Relaxed structures from a DFT study of interstitial O near the interface of amorphous HfO2 on amorphous InGaZn4O7

They can include metastable forms and reference structures, such as a clean host or a free molecule. Learned potentials proposed many of the starting structures, and made any amorphous part.

A periodic cell (Ga11Hf40In11O158Zn44, charge -2), relaxed in r2SCAN:
264
Lattice="11 0 0 0 11 0 0 0 26.5684" pbc="T T T"
O 4.401 8.578 0.062
O 2.948 6.396 0.59
O 10.918 7.147 0.565
In 1.4 2.582 0.84
O 9.669 9.528 0.823
Zn 0.095 10.82 1.04
Zn 7.265 7.185 1.143
O 6.675 9.04 1.14
O 1.89 10.002 1.109
O 6.154 5.587 1.277
Zn 2.817 8.345 1.323
O 5.177 0.076 1.457
Zn 5.77 1.928 1.48
O 1.219 4.537 1.486
In 7.971 10.652 1.539
O 7.733 1.729 1.924
Zn 3.288 0.111 2.013
O 10.785 1.599 1.956
Zn 4.337 5.817 1.958
Zn 10.159 8.032 2.224
O 2.537 1.86 2.435
O 5.19 3.446 2.515
O 8.876 4.236 2.603
Zn 5.36 9.177 2.628
Ga 9.226 2.455 2.669
Zn 6.876 4.388 2.678
O 4.094 7.712 2.716
O 8.406 7.292 2.779
Zn 1.405 5.17 3.277
O 7.826 10.492 3.638
Zn 0.853 1.755 3.72
O 3.37 5.402 3.675
O 0.1 6.54 3.691
In 3.628 3.15 3.805
O 10.543 9.278 3.766
O 3.983 10.626 3.817
In 9.05 5.726 4.115
Zn 7.787 8.536 4.255
O 9.826 1.896 4.389
O 1.598 3.479 4.433
Zn 5.921 10.974 4.437
Ga 3.714 7.114 4.465
O 5.916 8.906 4.531
Zn 9.594 10.867 4.454
O 7.074 4.842 4.594
O 2.279 8.35 4.682
Ga 0.458 8.024 4.761
O 4.977 2.049 5.009
O 1.427 0.389 5.071
Ga 2.825 10.101 5.109
Zn 6.309 3.337 5.472
O 8.235 7.175 5.64
O 9.974 4.914 5.859
Zn 9.502 3.008 6.027
Zn 0.942 4.561 5.972
O 4.766 6.991 5.969
Zn 6.549 6.088 6.085
O 9.111 10.7 6.301
O 6.098 10.952 6.424
Zn 5.466 8.908 6.496
Ga 1.226 1.324 6.636
O 2.103 5.921 6.551
O 0.035 7.948 6.55
Zn 4.672 1.271 6.772
O 7.741 2.495 6.782
O 3.481 9.738 6.815
O 5.373 4.429 6.904
Ga 7.717 0.601 7.011
O 0.323 2.868 6.96
Zn 3.874 5.582 7.222
In 9.449 6.569 7.285
Zn 10.239 9.583 7.347
O 2.875 1.275 7.478
Zn 1.768 7.408 7.725
O 0.487 0.083 7.814
O 7.637 5.517 7.966
O 6.371 8.343 8.241
In 6.596 3.626 8.431
Ga 2.632 10.454 8.406
O 5.269 1.993 8.543
Zn 0.586 3.845 8.726
O 10.684 5.583 8.717
O 9.44 8.388 8.746
O 7.742 0.289 8.813
O 3.583 6.835 8.841
O 1.623 8.921 8.917
O 2.466 4.037 9.102
Zn 3.347 2.341 9.214
Zn 4.633 8.392 9.266
Ga 0.3 0.897 9.478
Zn 5.756 0.505 9.634
In 6.708 6.454 9.553
O 4.199 10.248 9.577
O 10.58 2.52 9.799
In 7.73 9.329 9.756
O 2.077 0.727 9.91
O 5.378 4.869 10.067
In 10.998 8.912 10.295
Zn 8.289 1.358 10.437
O 7.386 3.11 10.436
In 3.303 5.448 10.406
Ga 10.26 5.909 10.45
O 10.166 10.828 10.4
O 6.071 8.019 10.762
O 8.411 6.113 10.865
O 4.1 2.073 11.083
O 0.52 7.077 11.107
O 6.92 10.96 11.122
Zn 5.589 3.325 11.369
O 8.933 8.842 11.484
In 3.347 10.944 11.515
Zn 8.408 4.271 11.634
O 10.409 4.529 11.699
Zn 10.756 2.604 11.755
O 1.599 9.749 11.954
O 2.284 4.598 12.117
O 3.732 6.846 12.08
Zn 2.094 7.911 12.167
Zn 9.394 10.59 12.225
O 9.09 1.567 12.31
Zn 2.733 2.665 12.36
Ga 5.2 7.917 12.431
Zn 8.299 7.369 12.525
O 4.71 9.679 12.589
Zn 6.362 10.759 12.947
O 1.018 1.808 12.953
Zn 0.594 5.426 13.03
O 5.151 3.99 13.183
O 6.524 7.033 13.389
O 3.73 0.877 13.481
O 8.182 4.094 13.563
Zn 3.499 5.112 13.606
Zn 1.052 10.835 13.667
O 6.544 1.596 13.796
O 1.395 7.105 13.785
Ga 8.271 2.258 13.863
O 9.532 6.662 13.875
O 10.197 9.959 13.875
Zn 6.477 5.087 13.961
Zn 10.75 8.109 14.31
O 7.143 9.581 14.303
O 2.951 3.167 14.381
O 10.932 4.263 14.617
Zn 4.07 10.223 14.605
Hf 4.797 2.211 14.673
O 4.495 8.217 14.822
O 2.164 9.704 14.899
Hf 1.129 2.674 14.96
O 9.32 1.531 15.192
Hf 9.274 5.243 15.316
O 3.109 5.733 15.431
Hf 2.569 7.692 15.438
Hf 8.74 10.317 15.368
Hf 6.488 7.848 15.516
O 0.976 0.842 15.588
O 7.25 5.893 15.587
O 4.76 0.684 16.041
O 5.092 3.744 16.05
O 8.461 8.341 16.109
O 8.186 3.756 16.232
O 0.629 7.934 16.161
O 7.529 0.462 16.535
O 10.237 9.993 16.628
O 1.825 3.293 16.791
Hf 1.297 10.261 16.857
O 5.383 6.555 17.025
O 5.891 9.092 17.034
Hf 3.383 4.607 17.112
O 9.803 6.012 17.099
Hf 8.72 2.061 17.23
O 2.876 8.764 17.217
Hf 6.595 4.719 17.37
Hf 10.08 8.018 17.459
Hf 5.843 0.067 17.667
O 1.943 0.677 18.077
O 10.247 3.507 18.06
Hf 4.466 7.923 18.183
O 10.158 1.024 18.285
O 7.241 2.872 18.342
O 2.957 6.211 18.293
Hf 0.906 2.285 18.502
O 4.884 4.271 18.505
O 7.686 5.815 18.737
O 0.31 9.376 18.656
O 8.729 8.662 18.903
O 7.505 0.306 18.998
O 4.716 9.877 18.967
O 5.07 1.486 19.197
O 2.315 3.784 19.196
Hf 9.572 5.107 19.172
O 0.252 6.81 19.286
Hf 9.359 10.596 19.568
O 5.627 7.42 19.824
Hf 4.182 3.218 20.082
Hf 1.83 5.66 20.059
Hf 7.217 1.998 20.329
Hf 7.655 7.68 20.289
O 8.657 3.643 20.38
Hf 1.069 8.773 20.377
O 0.647 1.974 20.505
O 2.749 7.556 20.588
O 2.388 10.303 20.586
Hf 4.347 10.969 20.555
O 10.956 4.653 20.714
O 8.998 1.131 20.832
O 8.975 6.397 20.941
O 5.886 3.418 21.1
O 10.883 10.342 21.058
O 3.337 1.659 21.208
O 3.54 4.975 21.183
O 8.357 9.509 21.264
O 6.161 0.512 21.405
Hf 10.041 2.747 21.549
Hf 4.68 7.381 21.658
Hf 1.584 0.708 21.879
O 4.701 9.444 21.886
O 6.703 7.998 22.15
O 10.958 7.984 22.054
O 1.384 5.934 22.297
Hf 10.201 5.903 22.484
O 7.821 2.538 22.639
O 5.755 5.886 22.577
Hf 6.589 10.045 22.709
O 10.821 1.147 22.933
O 1.694 3.196 22.908
Hf 9.895 9.869 22.852
Hf 6.519 4.076 22.972
Hf 2.894 4.639 23.117
O 1.635 9.713 23.054
O 10.287 3.949 23.186
O 3.565 7.292 23.352
O 8.272 5.498 23.466
Hf 1.528 7.7 23.475
O 8.285 10.908 23.496
O 4.595 3.492 23.604
O 2.319 0.976 23.835
O 8.843 8.271 23.765
Hf 7.11 7.104 24.084
O 5.715 0.622 24.19
Hf 0.526 2.437 24.491
O 10.924 6.722 24.481
O 6.078 8.912 24.491
Hf 7.737 1.496 24.626
Hf 4.049 1.892 24.838
O 2.4 5.674 24.801
O 10.762 9.694 24.752
Zn 9.134 4.122 24.888
O 7.176 3.57 24.954
O 9.528 2.093 25.079
Hf 1.838 10.407 25.114
O 5.599 6.082 25.184
O 2.113 8.354 25.31
Hf 3.904 7.102 25.442
O 2.384 2.931 25.572
O 3.691 0.037 25.749
O 10.975 4.098 25.737
Hf 9.82 8.141 25.673
O 8.11 7.125 25.935
O 0.784 0.918 26.035
Hf 5.552 10.176 26.084
O 7.351 0.227 26.173
O 5.1 2.631 26.337
Zn 5.937 4.412 26.262
Hf 1.052 5.674 26.394

A periodic cell (Ga11Hf40In11O158Zn44, charge -2), relaxed in r2SCAN:
264
Lattice="11 0 0 0 11 0 0 0 26.5684" pbc="T T T"
O 4.371 8.562 0.237
O 10.926 7.141 0.524
O 2.945 6.402 0.649
O 9.689 9.54 0.825
In 1.467 2.49 0.871
Zn 0.197 10.746 1.067
O 6.175 5.648 1.243
Zn 7.275 7.253 1.159
O 6.61 9.088 1.342
O 5.187 0.248 1.449
Zn 5.821 2.052 1.445
O 1.192 4.455 1.48
O 1.903 9.925 1.517
In 7.977 10.695 1.516
Zn 2.862 8.283 1.565
O 7.81 1.799 1.785
O 10.834 1.555 1.98
Zn 4.374 5.798 2.025
Zn 3.385 0.049 2.139
Zn 10.187 7.991 2.169
O 2.612 1.813 2.478
O 5.219 3.549 2.492
Ga 9.279 2.462 2.633
O 8.915 4.239 2.626
Zn 6.934 4.46 2.618
O 8.452 7.288 2.757
O 4.111 7.59 2.953
Zn 5.478 8.944 2.968
Zn 1.361 5.091 3.26
O 0.142 6.568 3.646
O 7.784 10.684 3.628
Zn 0.903 1.719 3.723
O 3.31 5.296 3.659
In 3.672 3.147 3.795
O 10.284 9.232 3.876
O 4.208 10.451 3.9
In 9.131 5.731 4.107
Zn 8.205 8.723 4.258
Zn 6.012 0.221 4.407
O 9.863 1.944 4.387
O 1.618 3.425 4.448
Zn 9.573 0.01 4.487
O 7.044 5.031 4.518
O 2.189 8.39 4.623
Ga 3.422 6.905 4.674
O 6.308 8.656 4.713
Ga 0.386 8.04 4.783
O 5.129 2.093 4.919
O 1.538 0.367 5.052
Ga 2.898 10.045 5.124
Zn 6.542 6.73 5.363
Zn 6.335 3.565 5.491
O 8.477 7.207 5.605
O 10.064 4.899 5.846
Zn 1.041 4.573 5.969
O 4.737 6.979 5.982
Zn 9.562 3.02 6.067
O 2.273 6.022 6.274
O 9.055 10.619 6.286
O 6.073 0.011 6.402
Zn 5.519 9.013 6.536
Ga 1.301 1.316 6.618
O 0.108 7.92 6.592
Zn 4.763 1.513 6.76
O 7.781 2.501 6.756
O 3.477 9.589 6.835
Ga 7.716 0.607 7.008
O 0.417 2.878 6.952
O 5.181 4.109 6.966
Zn 4.014 5.574 7.245
In 9.457 6.499 7.312
Zn 10.25 9.556 7.339
O 2.96 1.218 7.437
Zn 1.904 7.508 7.604
O 0.455 0.111 7.752
O 7.721 5.401 8.069
O 6.408 8.356 8.239
In 6.616 3.607 8.441
Ga 2.708 10.449 8.406
O 5.314 1.949 8.617
Zn 0.605 3.809 8.746
O 10.738 5.558 8.718
O 9.465 8.356 8.743
O 7.775 0.28 8.806
O 3.559 6.825 8.787
O 1.651 8.956 8.901
O 2.49 4.032 9.068
Zn 3.386 2.339 9.209
Zn 4.665 8.351 9.252
Ga 0.316 0.871 9.44
In 6.758 6.43 9.543
Zn 5.794 0.439 9.643
O 4.231 10.211 9.589
O 10.585 2.489 9.787
In 7.773 9.31 9.751
O 2.104 0.73 9.864
O 5.374 4.88 10.06
In 0.035 8.891 10.275
Zn 8.295 1.359 10.432
In 3.3 5.451 10.39
Ga 10.292 5.896 10.445
O 10.2 10.802 10.38
O 7.385 3.103 10.466
O 6.092 7.99 10.741
O 8.451 6.115 10.881
O 4.088 2.078 11.098
O 0.558 7.062 11.098
O 6.966 10.929 11.125
Zn 5.587 3.329 11.365
O 8.966 8.826 11.481
In 3.357 10.95 11.511
Zn 8.429 4.271 11.628
Zn 10.765 2.584 11.741
O 10.434 4.511 11.69
O 1.619 9.756 11.95
O 3.742 6.854 12.048
O 2.29 4.609 12.109
Zn 2.113 7.918 12.174
Zn 9.418 10.58 12.204
O 9.104 1.554 12.3
Zn 2.724 2.677 12.354
Ga 5.217 7.912 12.405
Zn 8.32 7.362 12.525
O 4.725 9.672 12.571
O 1.025 1.802 12.947
Zn 6.367 10.758 12.941
Zn 0.594 5.431 13.03
O 5.155 3.996 13.182
O 6.535 7.037 13.379
O 3.738 0.863 13.484
O 8.195 4.093 13.558
Zn 3.502 5.109 13.605
Zn 1.067 10.831 13.662
O 6.549 1.598 13.781
Ga 8.278 2.256 13.844
O 1.407 7.109 13.787
Zn 6.49 5.088 13.947
O 9.56 6.648 13.864
O 10.21 9.959 13.865
Zn 10.758 8.111 14.307
O 7.136 9.586 14.3
O 2.953 3.163 14.368
O 10.939 4.26 14.618
Zn 4.081 10.215 14.602
Hf 4.802 2.208 14.664
O 4.494 8.213 14.819
O 2.172 9.704 14.905
Hf 1.132 2.67 14.954
O 9.325 1.531 15.175
Hf 9.281 5.241 15.315
Hf 8.744 10.321 15.344
O 3.108 5.731 15.429
Hf 2.573 7.692 15.446
Hf 6.489 7.845 15.505
O 0.976 0.838 15.58
O 7.253 5.89 15.577
O 4.773 0.685 16.034
O 5.083 3.737 16.046
O 8.478 8.331 16.059
O 8.191 3.755 16.224
O 0.63 7.952 16.162
O 7.544 0.459 16.529
O 10.225 10.005 16.623
O 1.829 3.29 16.785
Hf 1.288 10.262 16.851
O 5.386 6.552 17.021
O 5.898 9.09 17.021
Hf 3.386 4.606 17.111
O 9.809 6.016 17.098
Hf 8.73 2.061 17.214
O 2.875 8.766 17.227
Hf 6.597 4.708 17.359
Hf 10.058 8.021 17.44
Hf 5.857 0.063 17.654
O 1.932 0.682 18.068
O 10.25 3.522 18.054
Hf 4.474 7.92 18.182
O 10.162 1.042 18.281
O 7.239 2.842 18.325
O 2.964 6.216 18.291
Hf 0.905 2.297 18.495
O 4.888 4.272 18.504
O 7.683 5.774 18.719
O 0.253 9.388 18.666
O 8.663 8.644 18.828
O 7.502 0.278 19.001
O 4.725 9.878 18.951
O 5.075 1.496 19.187
O 2.315 3.799 19.194
Hf 9.559 5.104 19.171
O 0.267 6.832 19.304
Hf 9.368 10.567 19.538
O 5.637 7.454 19.838
Hf 4.186 3.241 20.089
Hf 1.834 5.672 20.058
Hf 7.209 1.974 20.314
Hf 7.666 7.73 20.316
O 8.642 3.625 20.367
Hf 1.065 8.774 20.371
O 0.638 2.006 20.504
O 2.377 10.321 20.511
Hf 4.321 10.989 20.51
O 2.759 7.573 20.579
O 10.94 4.666 20.721
O 8.989 1.101 20.833
O 8.953 6.399 20.949
O 5.892 3.408 21.111
O 10.917 10.377 21.055
O 3.312 1.676 21.173
O 3.556 5.002 21.176
O 8.521 9.427 21.178
O 6.13 0.503 21.401
Hf 10.016 2.74 21.546
Hf 4.676 7.427 21.66
Hf 1.567 0.702 21.828
O 4.586 9.49 21.919
O 10.962 8.009 22.05
O 6.668 8.147 22.187
O 1.379 5.962 22.291
O 5.825 5.938 22.531
Hf 10.203 5.91 22.478
O 7.829 2.54 22.656
Hf 9.815 9.88 22.785
O 10.829 1.171 22.93
Hf 6.335 10.164 22.881
O 1.722 3.3 22.984
Hf 6.536 4.098 22.969
O 1.717 9.718 22.987
Hf 2.938 4.735 23.134
O 10.268 3.95 23.175
O 3.551 7.213 23.34
O 8.264 5.523 23.508
Hf 1.522 7.718 23.466
O 8.185 10.888 23.452
O 4.607 3.539 23.616
O 2.333 1.027 23.778
O 8.832 8.274 23.75
Hf 7.08 7.157 24.059
O 5.655 0.68 24.18
Hf 0.534 2.472 24.485
O 10.927 6.74 24.462
Hf 7.755 1.499 24.636
O 5.904 8.899 24.581
O 10.791 9.672 24.671
Hf 4.031 1.938 24.848
Zn 9.125 4.139 24.881
O 2.409 5.701 24.859
O 7.183 3.564 24.958
Hf 1.839 10.438 24.975
O 9.537 2.067 25.083
O 5.573 6.109 25.154
O 2.182 8.427 25.272
Hf 3.894 7.157 25.498
O 2.361 2.928 25.609
Hf 9.824 8.156 25.634
O 10.947 4.118 25.708
O 3.648 0.042 25.756
O 8.067 7.241 25.936
O 0.816 0.865 26.043
O 7.321 0.151 26.13
Zn 5.934 4.475 26.23
O 5.08 2.709 26.319
Hf 5.466 10.168 26.267
Hf 1.059 5.639 26.421

A periodic cell (Ga11Hf40In11O158Zn44, charge -1, net moment 1 μB), relaxed in r2SCAN:
264
Lattice="11 0 0 0 11 0 0 0 26.5684" pbc="T T T"
O 4.376 8.557 0.166
O 10.916 7.113 0.54
O 2.92 6.412 0.631
In 1.464 2.498 0.842
O 9.686 9.496 0.84
Zn 0.141 10.767 1.037
Zn 7.275 7.14 1.141
O 6.678 8.995 1.185
O 6.139 5.556 1.295
O 1.863 9.943 1.412
O 5.187 0.04 1.509
Zn 5.833 1.874 1.454
O 1.217 4.458 1.461
Zn 2.806 8.303 1.46
In 7.977 10.602 1.521
O 7.818 1.667 1.895
O 10.841 1.559 1.98
Zn 4.366 5.908 1.989
Zn 3.326 0.043 2.11
Zn 10.157 7.942 2.177
O 2.6 1.819 2.455
Ga 9.283 2.433 2.648
O 5.325 3.326 2.582
O 8.913 4.205 2.606
Zn 6.919 4.383 2.675
Zn 5.395 9.07 2.69
O 8.422 7.223 2.766
O 4.082 7.679 2.882
Zn 1.403 5.122 3.222
O 3.379 5.321 3.62
Zn 0.903 1.728 3.716
O 0.118 6.528 3.656
O 7.709 10.56 3.667
In 3.675 3.14 3.767
O 10.217 9.171 3.89
O 4.061 10.532 3.925
In 9.082 5.688 4.124
Zn 8.114 8.564 4.282
Zn 5.899 0.113 4.429
O 9.841 1.891 4.408
O 1.632 3.455 4.417
O 6.206 8.898 4.528
Zn 9.531 10.948 4.502
O 7.121 4.838 4.606
Ga 3.509 6.945 4.632
O 2.177 8.364 4.601
Ga 0.378 8.013 4.762
O 5.016 2.029 5.016
O 1.427 0.348 5.066
Ga 2.803 10.037 5.137
Zn 6.341 3.339 5.45
O 8.32 7.145 5.659
O 4.914 7.172 5.83
Zn 1.045 4.629 5.907
O 10.072 4.926 5.86
Zn 9.561 3.034 6.051
Zn 6.567 6.104 6.067
O 2.356 6.057 6.227
O 9 10.562 6.297
O 6.047 10.918 6.444
Zn 5.569 8.929 6.518
Ga 1.237 1.319 6.617
O 0.12 7.941 6.583
Zn 4.694 1.321 6.784
O 7.772 2.473 6.763
O 0.431 2.924 6.921
O 5.372 4.462 6.869
O 3.314 9.518 6.866
Ga 7.694 0.578 7.024
In 9.502 6.569 7.312
Zn 3.768 5.35 7.415
Zn 10.255 9.576 7.36
O 2.896 1.194 7.45
Zn 2.036 7.692 7.502
O 0.365 0.173 7.777
O 7.653 5.521 7.955
O 6.403 8.358 8.259
In 6.619 3.653 8.409
Ga 2.651 10.475 8.445
O 5.273 2.034 8.53
Zn 0.66 3.868 8.688
O 10.699 5.553 8.726
O 7.718 0.314 8.826
O 3.547 6.882 8.78
O 9.441 8.389 8.753
O 2.614 4.156 8.86
O 1.587 9.008 8.925
Zn 3.346 2.373 9.199
Zn 4.659 8.401 9.274
Ga 0.289 0.922 9.469
Zn 5.743 0.546 9.648
In 6.746 6.476 9.554
O 4.213 10.265 9.575
O 10.695 2.589 9.8
In 7.735 9.355 9.775
O 2.082 0.781 9.885
O 5.363 4.918 10.023
In 10.987 8.929 10.295
O 7.377 3.147 10.423
In 3.299 5.521 10.401
O 10.152 10.863 10.393
Zn 8.238 1.374 10.475
Ga 10.282 5.914 10.451
O 6.058 8.028 10.765
O 8.43 6.136 10.86
O 4.092 2.12 11.046
O 0.531 7.094 11.101
O 6.897 10.98 11.131
Zn 5.574 3.385 11.349
O 8.937 8.871 11.49
In 3.338 10.97 11.514
Zn 8.409 4.296 11.639
O 10.407 4.552 11.716
Zn 10.764 2.633 11.757
O 1.59 9.789 11.946
O 2.287 4.607 12.048
O 3.72 6.885 12.065
Zn 2.082 7.953 12.172
Zn 9.422 10.622 12.231
O 9.088 1.6 12.3
Zn 2.734 2.673 12.362
Zn 8.306 7.391 12.529
Ga 5.194 7.942 12.452
O 4.702 9.708 12.586
O 1.015 1.826 12.955
Zn 0.571 5.459 13.04
Zn 6.356 10.781 12.961
O 5.138 4.022 13.162
O 6.53 7.046 13.38
O 3.721 0.915 13.452
O 8.171 4.114 13.56
Zn 3.475 5.125 13.59
Zn 1.049 10.86 13.676
O 6.537 1.623 13.791
O 1.395 7.12 13.777
Ga 8.266 2.281 13.863
O 9.541 6.672 13.869
O 10.199 9.975 13.876
Zn 6.467 5.103 13.961
Zn 10.748 8.125 14.318
O 7.139 9.593 14.298
O 2.939 3.199 14.363
O 10.925 4.278 14.618
Zn 4.066 10.247 14.6
Hf 4.791 2.235 14.666
O 4.497 8.222 14.786
O 2.168 9.72 14.892
Hf 1.122 2.692 14.963
O 9.314 1.54 15.181
Hf 9.267 5.26 15.321
O 3.098 5.747 15.421
Hf 2.572 7.709 15.432
Hf 8.735 10.328 15.366
Hf 6.484 7.858 15.513
O 0.973 0.857 15.588
O 7.243 5.905 15.586
O 4.753 0.691 16.017
O 5.082 3.76 16.034
O 8.46 8.348 16.099
O 8.18 3.766 16.223
O 0.628 7.947 16.154
O 7.525 0.469 16.534
O 10.231 10.005 16.626
O 1.825 3.308 16.79
Hf 1.293 10.272 16.857
O 5.364 6.558 17.017
O 5.88 9.098 17.024
Hf 3.374 4.63 17.109
O 9.797 6.023 17.104
Hf 8.717 2.073 17.219
O 2.878 8.772 17.207
Hf 6.584 4.718 17.364
Hf 10.075 8.027 17.456
Hf 5.834 0.071 17.659
O 1.93 0.691 18.075
O 10.236 3.517 18.053
Hf 4.46 7.923 18.185
O 10.139 1.033 18.289
O 7.225 2.857 18.325
O 2.95 6.222 18.305
Hf 0.893 2.299 18.5
O 4.871 4.267 18.496
O 0.304 9.38 18.648
O 7.669 5.8 18.726
O 8.719 8.652 18.901
O 7.479 0.282 19.001
O 4.71 9.879 18.96
O 5.067 1.487 19.197
O 2.295 3.792 19.205
Hf 9.549 5.108 19.173
O 0.247 6.819 19.301
Hf 9.341 10.592 19.556
O 5.615 7.423 19.833
Hf 4.168 3.224 20.079
Hf 1.814 5.66 20.073
Hf 7.19 1.981 20.315
Hf 7.64 7.697 20.306
O 8.631 3.627 20.37
Hf 1.049 8.765 20.374
O 0.616 1.984 20.503
Hf 4.327 10.966 20.545
O 2.726 7.555 20.611
O 2.368 10.305 20.554
O 10.925 4.657 20.724
O 8.968 1.111 20.837
O 8.943 6.39 20.945
O 10.861 10.337 21.049
O 5.872 3.405 21.104
O 3.309 1.663 21.178
O 3.539 4.982 21.188
O 8.347 9.493 21.261
O 6.135 0.503 21.415
Hf 10.001 2.734 21.551
Hf 4.66 7.371 21.666
Hf 1.561 0.707 21.84
O 4.657 9.441 21.892
O 10.933 7.973 22.051
O 6.67 8.01 22.174
O 1.37 5.922 22.305
Hf 10.184 5.888 22.477
O 5.747 5.878 22.598
O 7.818 2.525 22.654
Hf 6.516 10.054 22.748
Hf 9.848 9.856 22.828
O 10.816 1.137 22.937
O 1.693 3.22 22.937
Hf 6.511 4.06 22.974
O 1.631 9.699 23.003
Hf 2.906 4.654 23.132
O 10.265 3.93 23.186
O 3.545 7.25 23.357
O 8.252 5.483 23.476
Hf 1.513 7.689 23.46
O 8.246 10.888 23.504
O 4.589 3.477 23.618
O 2.35 0.969 23.782
O 8.811 8.257 23.768
Hf 7.074 7.087 24.089
O 5.679 0.595 24.192
Hf 0.509 2.444 24.486
O 10.92 6.713 24.47
O 5.997 8.878 24.531
Hf 7.726 1.48 24.639
O 10.758 9.666 24.719
Hf 4.044 1.868 24.837
O 2.405 5.663 24.837
Zn 9.107 4.112 24.885
O 7.153 3.55 24.965
Hf 1.821 10.408 25.003
O 9.513 2.067 25.091
O 5.567 6.079 25.215
O 2.134 8.389 25.281
Hf 3.88 7.123 25.475
O 2.369 2.902 25.57
Hf 9.814 8.113 25.644
O 10.946 4.09 25.715
O 3.644 0.009 25.773
O 8.101 7.107 25.934
O 0.795 0.867 26.029
Hf 5.501 10.145 26.132
O 7.305 0.196 26.178
Zn 5.896 4.395 26.262
O 5.083 2.6 26.355
Hf 1.046 5.628 26.396
